| Formula | System | Theory | Remark | Result |
|---|---|---|---|---|
| one Si atom on free-standing monolayer h-BN, single B vacancy with 3 rim atoms replaced by O | where it lands | HSE06-D3(BJ) on r2SCAN+rVV10 geometries | bonds of the sheet break open | calculated HOMO–LUMO gap at the Γ point in a periodic sheet of 71 atoms 3.01 eV |
| HF (one molecule) on pristine free-standing single-layer InSe | in its physisorption well | HSE06-D3(BJ) on r2SCAN+rVV10 geometries | - | calculated HOMO–LUMO gap at the Γ point in a periodic sheet of 64 atoms 2.51 eV |
| atomic phosphorus (one atom) on free-standing pristine ML 1H-MoS2 | where it lands | r2SCAN+rVV10 | - | calculated HOMO–LUMO gap at the Γ point in a periodic sheet of 81 atoms 0.61 eV |
| one O atom on free-standing monolayer h-BN with a 21.8° tilt boundary of pentagons and heptagons, with B-B bonds | the relaxed defect's two sides differ, and one is called the upper, at the transition state for passing through | HSE06-D3(BJ) on r2SCAN+rVV10 geometries | bonds of the sheet break open; the gap may be that of the cell's other boundary | calculated HOMO–LUMO gap at the Γ point in a periodic sheet of 96 atoms 4.34 eV |
| one Se atom on free-standing monolayer h-BN with a 21.8° tilt boundary of pentagons and heptagons, with N-N bonds | the relaxed defect's two sides differ, and one is called the upper, at the transition state for passing through | HSE06-D3(BJ) on r2SCAN+rVV10 geometries | bonds of the sheet break open; the gap may be that of the cell's other boundary | calculated HOMO–LUMO gap at the Γ point in a periodic sheet of 96 atoms 3.31 eV |
| one Cl atom on free-standing single-layer 1H-WS2 with an opposite-face S divacancy of minimal separation | where it lands | r2SCAN+rVV10 | - | calculated HOMO–LUMO gap at the Γ point in a periodic sheet of 79 atoms 0.58 eV |